DFT results

double perovskite strontium aluminum niobate, Pb(Al), 1/4 substitution | r2SCAN (remark: doubtful) | total spin moment per cell 0.407 μB | largest atomic spin magnetic moment 0.083 μB
MoN3Ta2 (P-62m, No. 189), v(N)^{×}, cell size N_atoms = 36 | PBEsol+DMFT | largest screened d-shell local moment in the paramagnetic phase 0.288 μB | largest unscreened (instantaneous) d-shell local moment 1.827 μB
Ba3In4Sr2(10-11) surface (P-3m1, No. 164), d_slab = 4.6 Å | r2SCAN | electron work function 2.61 eV
Ga4NP3 (Pmm2, No. 25), Te(P) (site 2 of 2), 1/12 substitution | PBEsol | calculated E_gap (HOMO-LUMO) 0.000 eV
Y8ON5 (Cmmm) | MACE-MPA-0 (machine-learned potential) | bulk modulus B_0 117 GPa
3R beta-CCuNS, I(S), 1/8 substitution | TASK | total spin moment per cell 1.008 μB | largest atomic spin magnetic moment 0.416 μB
F2I2O6Sn (P2_1, No. 4), v(I)^{×} (site 2 of 2), 44-atom supercell, referenced to the pure elements | r²SCAN+rVV10 | defect formation enthalpy ΔH_f 4.25 eV
BaPtZn (P-6m2, No. 187) | r²SCAN+SOC | enthalpy of formation -0.69 eV/atom